DFT results

According to r2SCAN, monoclinic AgCu2P7Sn (P21/m) has a magnetic moment of 0.0 μ_B/atom.
At the r2SCAN+U level, triclinic AlMnNbO5 (P-1) shows a magnetic moment of 0.0 μ_B/atom.
At the r2SCAN+rVV10 level, a (10-12)-oriented hexagonal BeScSi surface (P63/mmc) shows a surface energy of 1.8 J/m2.
According to r2SCAN+D4, rhombohedral F4N4Y5Zr (R-3m) has a photon-energy span of the optically clear window above the lowest-lying plasmon mode of 0.00 eV, a width of the spectral range with hyperbolic behavior of 1.48 eV, a CIELAB chroma of 12, a L* value of 69, an a* (CIE 1976 L*a*b*) of -3 and a CIELAB b* of 11.
At the r2SCAN level, the (100) surface of SrInSn4 (Immm) shows a surface energy of 0.5 J/m2.
At the Boltzmann equation in r2SCAN+rVV10 level, monoclinic Cs2HgSnTe6Zn2 (C2/c) (temperature: 300) shows an average κL at 300 K (BTE, r2SCAN) of 0.33 W/(m K), a lattice contribution to the thermal conductivity along the least conducting axis at 300 K, calculated by solving the BTE with the r²SCAN functional of 0.23 W/(m K), a κL,max/κL,min at 300 K (r2SCAN, BTE) of 1.68, a mean relative phonon linewidth at 300 K (dispersion-corrected r2SCAN) of 4.1 % and a coherence fraction κC/(κP + κC) at 300 K in vdW-corrected r2SCAN of 39 %.
According to r2SCAN+rVV10, monoclinic BiS4Sb (C2/m) has a B0 of 35 GPa.
At the HSE06 level, tetragonal CdMg30O32Zn (P4/mmm) shows a cell volume per atom of 9 Å³ per atom.
According to r2SCAN+U, SrCaCr(PO4)2 (P-1) has a magnetic moment of 0.0 μ_B/atom.
At the r2SCAN level, rhombohedral B4Li2Mg (R-3m) shows a density of 1.76 g cm⁻³, an E_compound − E_competing phases of 50 meV/atom, a cohesive energy of the solid of 4.41 eV/atom and a total density of states (TDOS) at EF of 0.20 per eV per atom.
According to r2SCAN, BeTa2O6 (P42/mnm) has an ε∞ (r2SCAN) of 5.07.
According to r2SCAN+rVV10, Nd3Th (Pm-3m) has a formation enthalpy of 0.1 eV/atom.